First-principles data

compound  symmetry  system  theory  remark  result
In₃Ga₄P₅As₂  Cm, #8  neutral P antisite on the In site (site 3 of 3), supercell of 42 atoms  GGA-PBEsol  doubtful: it relaxed to a cell whose proportions differ from the given one's by over 8%  net magnetic moment of the simulation cell (spin only) 0.222 μ_B; largest on-site spin moment 0.064 μ_B
AsNbO₄  Pc, #7  Cl replacing O (site 3 of 4), sublattice concentration 1/16  r2SCAN+D3(BJ)-ATM  -  net magnetic moment of the simulation cell (spin only) 1 μ_B; largest on-site spin moment 0.446 μ_B
rhombohedral perovskite lanthanum gallate  -  Eu replacing La, x_Eu = 25%  LDA  -  net magnetic moment of the simulation cell (spin only) 6 μ_B; largest on-site spin moment 6.127 μ_B
ilmenite-type lithium niobate  -  Zn replacing Nb, x_Zn = 25%  PBEsol+SOC  -  net magnetic moment of the simulation cell (spin only) 2.999 μ_B; largest on-site spin moment 0.717 μ_B; maximum absolute site-resolved orbital moment m_orb 0.007 μ_B
BaTiNiP₂  I4̄m2, #119  Al replacing Ni, sublattice concentration 1/5  GAM  doubtful  net magnetic moment of the simulation cell (spin only) 0.476 μ_B; largest on-site spin moment 0.053 μ_B
W₃MoSeTe₇  P3m1, #156  Bi replacing Te (site 3 of 7), sublattice concentration 1/21  r²SCAN  doubtful: the moment doesn't fit the electron count, so bands are partly filled on this k-mesh  net magnetic moment of the simulation cell (spin only) 0.611 μ_B; largest on-site spin moment 0.124 μ_B
Cd3Zn2SSe4  Cm  neutral Cd vacancy (next to 3 S and 1 Se), 30-atom cell  GGA-PBEsol  doubtful: the moment doesn't fit the electron count, so bands are partly filled on this k-mesh  net magnetic moment of the simulation cell (spin only) 0.861 μ_B; largest on-site spin moment 0.137 μ_B
CaHe₂ZrF₆  Fm3̄m, #225  neutral missing Zr atom, supercell of 40 atoms  LDA  -  net magnetic moment of the simulation cell (spin only) 4 μ_B